compound & symmetry & case & experiment & functional & remark & result \\
\hline
scheelite-type PbWO4 & I41/a & - & bulk modulus 64 GPa (scheelite type, high-pressure unit-cell compression) & r2SCAN+rVV10 & - & incompressibility 81 GPa \\
Bi₃AsS₃ & P2₁/m & - & - & r2SCAN+D4 & - & density 6.93 g/cc; formation energy with respect to competing phases 64 meV/atom \\
Pr₂MgGeO₆ & R3̄ & - & - & DFT-r2SCAN & - & κL along a at 300 K (BTE, r2SCAN) 2.30 W/m-K; r2SCAN lattice thermal conductivity κL in the b direction at 300 K from the phonon Boltzmann equation 2.30 W/m-K; κph ∥ c (300 K, BTE, r2SCAN) 3.27 W/m-K; phonon mean free path at 50% cumulative lattice thermal conductivity at 300 K (BTE, r2SCAN) 5.6 nm; direction-averaged phonon thermal conductivity of the isotopically pure crystal at 300 K from the Boltzmann transport equation with r2SCAN 2.65 W/m-K; r2SCAN BTE 4ph share of heat-carrying phonon scattering at T = 300 K 21.0 % \\
barium palladium silicide BaPdSi & P2₁3 & - & - & DFT-r2SCAN & - & incompressibility 68 GPa \\
TiTaOs2 & Fm-3m & - & - & DFT-r2SCAN & - & shear modulus 120 GPa; E-modulus 315 GPa \\
intermetallic InBi & Fm3̄m & - & - & r2SCAN+rVV10 & - & incompressibility 51 GPa \\
PdGeF₆ & R3̄ & - & - & DFT-HSE06 & - & computed minimum direct band gap 4.36 eV; computed band gap with SOC 4.23 eV \\
Zr2Se3S3 & Pm & - & - & at 0 K, r2SCAN+rVV10 & - & largest clamped electro-optic coefficient 3.53 pm/V; maximum clamped electro-optic figure of merit n³r 84.4 pm/V; clamped n³r/ε in the optimal direction (ε parallel to the applied field) 8.77 pm/V \\
strontium magnesium nitride SrMg₂N₂ & P3̄m1 & - & - & evGW0 from r2SCAN & - & lowest direct quasiparticle bandgap at the evGW₀ level 3.48 eV \\
intermetallic Sc₂Cu₁₇ & P6₃/mmc & - & - & DFT-r2SCAN & - & mean atomic volume 12.9 Å3/atom \\
intermetallic Sc₄RuAl₃ & Im3̄m & - & - & DFT-r2SCAN & - & ΔEf -0.53 eV atom⁻¹ \\
strontium aluminum oxide Sr₃Al₂O₆ & I4/mmm & - & Sr3Al2O6 (Pa-3): formation enthalpy -3544.7 kJ/mol (298 K) & PBE0 & - & ΔEf -3.00 eV atom⁻¹ \\
magnesium scandium chromium sulfide Mg₂ScCr₃S₈ & R3̄m & - & - & DFT-r2SCAN & without scattering by spins & κL along a at 300 K (BTE, r2SCAN) 15.15 W/m-K; r2SCAN lattice thermal conductivity κL in the b direction at 300 K from the phonon Boltzmann equation 15.15 W/m-K; κph ∥ c (300 K, BTE, r2SCAN) 15.39 W/m-K; direction-averaged phonon thermal conductivity of the isotopically pure crystal at 300 K from the Boltzmann transport equation with r2SCAN 15.41 W/m-K; κL along the highest-κ direction at 300 K (r2SCAN, BTE) 15.39 W/m-K \\
tetragonal BaWO₄ & - & - & - & AMSET without the carriers' screening of phonons (r2SCAN's bands fitted to HSE06's, with spin-orbit coupling) & - & electron mobility at 900 K (AMSET) 0.0 cm2/V·s; n-type PF_max at 900 K calculated with AMSET 1.5 μW/(cm K²); AMSET-predicted Seebeck coefficient α at 900 K for 10¹⁹ cm⁻³ electron doping -613 uV/K; peak n-type ZT at 900 K with an assumed lattice thermal conductivity 0.13; AMSET electron mobility along the second-best axis at 900 K 0.0 cm2/V·s; polar optical phonon scattering rate of electrons in the pure crystal at 900 K 1497.3 per ps \\
Sc₄GeTe₃ & Pm3̄m & - & - & r2SCAN+rVV10 & - & net magnetic moment μ 0.00 μB/atom \\
InSbTe₃ & R3m & start: r²SCAN & - & GW (G0W0@r2SCAN) & - & computed electronic band gap 0.28 eV \\
RbSbBrF₃ & P1̄ & - & density 4.23 g/cm³ (triclinic, single crystal, measured density) & r2SCAN+rVV10 & - & density 4.42 g/cc; formation energy with respect to competing phases -16 meV/atom; atomization energy per atom 3.69 eV atom⁻¹ \\
mercury cadmium telluride Hg₃CdTe₄ & P4̄3m & - & - & r2SCAN+rVV10 & - & mean atomic volume 34.8 Å3/atom \\
Ba2LuBiO6 & R-3 & - & - & DFT-r2SCAN & - & density 8.09 g/cc; formation energy with respect to competing phases -98 meV/atom; atomization energy per atom 5.45 eV atom⁻¹ \\
intermetallic GdAl₂ & Fd3̄m & (331) facet & - & DFT-r2SCAN & - & work function φ 3.39 eV \\
strontium zinc nitride SrZn₂N₂ & P3̄m1 & - & - & Boltzmann equation in the hybrid HSE06 & - & κC/(κP + κC) at 300 K (phonon BTE, HSE06) 2.64 %; ratio of κL along the most conductive direction to that along the least conductive at 300 K (Boltzmann transport, HSE06) 1.00; κL along the lowest-κL direction (HSE06, 300 K) 9.20 W/m-K; mean relative phonon linewidth at 300 K (BTE, HSE06) 2.92 %; average lattice thermal conductivity at 300 K from the Boltzmann transport equation (HSE06) 9.22 W/m-K \\
intermetallic TmSc₂Bi & P4/mmm & - & - & DFT-r2SCAN & 4f moments left out & net magnetic moment μ 0.77 μB/atom \\
yttrium chromium oxide Y₂CrO₆ & I4̄2m & - & - & DFT-HSE06 & with a line 88% as strong at 347 cm⁻¹ & wavenumber of the most intense infrared band (HSE06) 903 1/cm \\
sodium manganese chloride NaMn₃Cl₈ & C2/m & - & - & Boltzmann equation in r2SCAN+rVV10 & - & wave-like tunneling fraction of the lattice thermal conductivity at 300 K from r2SCAN with van der Waals corrections 19.49 %; average frequency-normalised phonon broadening at 300 K from r2SCAN including dispersion interactions 7.0 % \\
intermetallic Sr₃Pd₂Au₃ & Cmcm & - & - & DFT-PBEsol & - & net magnetic moment μ 0.00 μB/atom \\
Li₂Si₂O₅ & Ccc2 & - & refractive index 1.55 (orthorhombic, at 589 nm, middle principal value) & HSE06, of the electrons alone, at long wavelengths & - & refractive index anisotropy (Δn) 0.012; refr. index 1.536 \\
ReNi & P4/mmm & - & - & DFT-r2SCAN & - & mean atomic volume 12.6 Å3/atom \\
platinum germanide Pt₅Ge & C2/m & - & - & G0W0@r2SCAN & - & excited-electron lifetime at 2 eV from one-shot GW 7.3 fs; single-shot GW inelastic MFP of excited electrons at 2 eV 4.9 nm; single-shot GW inelastic MFP of excited electrons at 5 eV 1.6 nm; inelastic lifetime τ of 2 eV holes in the G0W0 approximation 3.3 fs; hot-hole inelastic mean free path λh at 2 eV from one-shot GW 0.6 nm \\
In₂GeS & I4̄2d & - & - & DFT-HSE06 & - & computed minimum direct band gap 0.69 eV; computed band gap with SOC 0.67 eV \\
MgSiO₃ & P1̄ & - & MgSiO3 (enstatite, Pbca): band gap 8.8 eV (300 K, normal-incidence specular reflectance) & DFT-HSE06 & - & computed minimum direct band gap 6.37 eV \\
intermetallic Y₃Mg₂Os & P4/mmm & (001) facet & - & DFT-r2SCAN & - & surface energy 0.76 J m-2 \\
potassium calcium vanadium fluoride KCaV₂F₉ & C222₁ & - & - & r2SCAN+U, with PBEsol+U's ε∞ & - & highest piezoelectric coupling k² for thickness-longitudinal vibration 0.0 %; g33,max 12.1 mV m/N; (e31,f²/ε)_max 0.2 GPa; largest squared coupling factor of the thickness-shear mode 0.2 % \\